Calculated properties

Task: estimate the PBEsol on HSE06 geometries result for a gallium-on-nitrogen antisite defect in alpha-gallium nitride (charge -1, spin 1/2, about Cs symmetry, nucleus: Ga with 4 N at 1.91 to 1.95 Å, 4.94 Å from the atom with the most spin, mean of 2 alike) (remark: the isotropic part lacks core polarization).
Answer: ⁶⁹Ga isotropic hyperfine coupling 40.0 MHz and anisotropic part (A∥ − a_iso)/2 of the ⁶⁹Ga hyperfine interaction 2.84 MHz